Computed values

Calculations on the Zr-Zr pair (Zr_Al–Zr_Al) in AlN (charge state -1, total spin 1/2, point group approx. Cs) with HSE06 hybrid DFT yield a net spin on all the Al atoms of 0.20 electrons, a net spin on all the N atoms of 0.26 electrons and a net spin on all the Zr atoms of 0.53 electrons.